CH3 adsorbed on Si-terminated IrSi(011) (axes b < a < c) precovered with 19.1 Ir per nm², surface cell area 1.57 nm² / rev-vdW-DF2 (remark: an adsorbed state may be short-lived) / shortest adsorbate-to-substrate C–Ir bond distance 2.05 Å / internal C-H bond length of the adsorbate 1.10 Å
CH3 adsorbate on the IrAl(110) slab with mixed Al–Ir termination and a pre-existing F adlayer of 9.8 atoms/nm², surface cell area 1.02 nm² / rev-vdW-DF2 (remark: the surface itself rearranges; the layer rearranges into a higher form than its reference, and a lower one may exist; an adsorbed state may be short-lived; the layer has a lower arrangement that the search missed; the search may have missed a lower arrangement of the layer; may include a further rebuilding of the surface) / shortest adsorbate-to-substrate C–Ir bond distance 2.24 Å / shortest adsorbate-to-substrate C–Al bond distance 2.36 Å / shortest adsorbate-to-substrate H–Al bond distance 2.03 Å / r_max(C–H), adsorbate-internal bonds 1.13 Å
adsorbed CH3C(CH)OH on Ir(100) / rev-vdW-DF2 / shortest adsorbate-to-substrate C–Ir bond distance 2.06 Å / shortest adsorbate-to-substrate O–Ir bond distance 2.19 Å / internal C-H bond length of the adsorbate 1.10 Å / length of the longest C-C bond within the adsorbed species 1.52 Å / internal C-O bond length of the adsorbate 1.49 Å / internal O-H bond length of the adsorbate 0.98 Å